| Formula | Symmetry | Method | Remark | Formation energy [eV per atom] |
|---|---|---|---|---|
| BaInP | P4/nmm | HSE06 | doubtful: it includes the strain energy of another functional's geometry | -0.8 |
| MgScTiS4 | Imma, orthorhombic | PBEsol | - | -1.6 |
| Pt3Pd7 | C2/m, monoclinic | r2SCAN+SOC | doubtful: it includes the strain energy of another functional's geometry | 0.0 |
| Pb4Si4Ge5C3 | Imm2 | LDA | doubtful: it includes the strain energy of another functional's geometry | 0.5 |
| Sc2Ir | Fd-3m, cubic | PBEsol | - | -0.7 |
| Ni6TiSi2Ge2 | Amm2, orthorhombic | vdW-DF-C09 | doubtful: it includes the strain energy of another functional's geometry | -0.5 |
| In8Ge2Sb4SeS | Amm2, orthorhombic | PET-OMat-S (machine-learned potential) | - | -0.1 |
| Y2TaNbSe8 | C2, monoclinic | r2SCAN-L | doubtful: it includes the strain energy of another functional's geometry | -1.2 |
| HfTa4Nb5 | P4/mmm, tetragonal | PET-OMAD-S (machine-learned potential) | - | 0.0 |
| Cu2Mn2Ga2Se5S | P1, triclinic | PBEsol | not the ground state | -0.4 |
| IrGaAl4 | I41/amd, tetragonal | r²SCAN | - | -0.5 |
| Ni2AuSn | I4/mmm | HSE06 | doubtful: it includes the strain energy of another functional's geometry | -0.1 |
| WVO4 | Pmn21 | PBEsol | doubtful | -2.2 |
| Rh5Zn | P4/mmm, tetragonal | PBEsol | - | -0.1 |
| Pb2Ta2O7 (lead pyrotantalate) | C2/m, monoclinic | r²SCAN | - | -2.4 |
| Ti6TaIn5 | Cmmm | HSE06 | - | -0.2 |
| LaYRu2Pb2Si2 | P-1, triclinic | PET-OMat-S (machine-learned potential) | - | -0.6 |
| Hf3Ni4Ge2Si2 | Immm, orthorhombic | GAM | - | -0.9 |
| HfNb2B4 | Immm | PBEsol | - | -0.9 |
| TaTiNb5V5 | P2/m, monoclinic | LDA | doubtful: it includes the strain energy of another functional's geometry | 0.1 |
| HfNbPt2Ge2 | Pmn21, orthorhombic | HSE06 | doubtful: it includes the strain energy of another functional's geometry | -0.9 |
| Ni10Au2InCo3 | Pmmm, orthorhombic | HSE06 | doubtful: it includes the strain energy of another functional's geometry | 0.0 |
| Sn2PbCdTe4 | Cmmm | PBEsol | - | -0.3 |
| Al3InPSb3 | Pm, monoclinic | HSE06 | doubtful: it includes the strain energy of another functional's geometry | -0.3 |